Simulation summary

When YOBr (R-3m) (on the lattice of YOCl) is calculated with r²SCAN+D3(BJ), the hole mass (harmonic mean over directions) is 1.021 m_e, the shear modulus (Hill average) is 39.07 GPa, the Young's modulus (Hill average) is 101.5 GPa, the elastic constant C11 is 157.1 GPa and the elastic constant C12 is 67.46 GPa.
When monoclinic ordered In$_{0.2}$Ga$_{0.8}$N (Cm) (at 3 GPa) is calculated with GGA-PBEsol, the hole mass (harmonic mean over directions) is 0.320 m_e.
When rhombohedral SrCaS$_2$O$_8$ (R$\bar{3}$) (-1.6% uniaxial strain along [0001]) is calculated with LAK, the hole mass (harmonic mean over directions) is 3.016 m_e.
When rhombohedral Li$_2$Lu$_2$Pd$_2$SnSi (R3m) (on the lattice of Li2Lu2Pd2SiGe) is calculated with r2SCAN meta-GGA, the hole mass (harmonic mean over directions) is 0.228 m_e, the shear modulus (Hill average) is 60.48 GPa, the Young's modulus (Hill average) is 156.7 GPa, the elastic constant C11 is 225.1 GPa and the elastic constant C12 is 87.82 GPa.
We ran r2SCAN meta-GGA on tetragonal Ga$_2$Al$_4$P$_3$Sb$_3$ (P$\bar{4}$m2) (P-4m2 order with 22% unlike pairs) and found that its hole mass (harmonic mean over directions) is 0.221 m_e.
We ran GGA-PBEsol on triclinic Cu$_2$HgSiS$_2$TeSe (P1) (-4.5% biaxial strain in the (001) plane) and found that its hole mass (harmonic mean over directions) is 0.537 m_e, its energy relative to the unstrained cell is 21.28 meV/atom and its mean in-plane stress, positive in tension is -3.571 GPa.
When trigonal Pb$_2$CdBeTe$_4$ (P3m1) is calculated with DFT-LDA, the hole mass (harmonic mean over directions) is 0.527 m_e.
When monoclinic B$_2$Al$_2$P$_3$Sb (Cm) is calculated with r2SCAN meta-GGA, the hole mass (harmonic mean over directions) is 0.263 m_e, the shear modulus (Hill average) is 72.26 GPa, the Young's modulus (Hill average) is 175.9 GPa, the Poisson's ratio (Hill average) is 0.217 and the Vickers hardness (empirical estimate) is 10.91 GPa.
We ran r2SCAN meta-GGA on monoclinic W$_3$CrO$_{12}$ (Cm) (at 5 GPa) (remark: doubtful) and found that its hole mass (harmonic mean over directions) is 1.601 m_e.
When monoclinic C$_{12}$H$_6$N$_2$O$_2$S (P2$_1$/c) (at 2 GPa) is calculated with r²SCAN+D4, the hole mass (harmonic mean over directions) is 2.055 m_e.
When alpha-germanium monoselenide (-1.5% uniaxial strain along [010]) is calculated with r2SCAN meta-GGA, the hole mass (harmonic mean over directions) is 0.901 m_e.
When tetragonal Li$_2$TlAsS$_4$ (I$\bar{4}$2m) (+1.5% biaxial strain in the (100) plane) is calculated with r2SCAN meta-GGA (remark: doubtful), the hole mass (harmonic mean over directions) is 0.741 m_e.
When monoclinic IrAuS$_4$ (P2/m) (+2.25% biaxial strain in the (001) plane) is calculated with GGA-PBEsol, the hole mass (harmonic mean over directions) is 0.687 m_e, the energy relative to the unstrained cell is 11.20 meV/atom and the mean in-plane stress, positive in tension is 4.207 GPa.
We ran r2SCAN meta-GGA on Ag4ScGaB2S8 (C2) and found that its hole mass (harmonic mean over directions) is 1.327 m_e.
When rhombohedral LaInSe$_2$ (R3m) is calculated with GGA-PBEsol, the hole mass (harmonic mean over directions) is 0.286 m_e.
We ran AM05 on Ni3ZnO7 (R-3) (remark: doubtful) and found that its hole mass (harmonic mean over directions) is 5.069 m_e.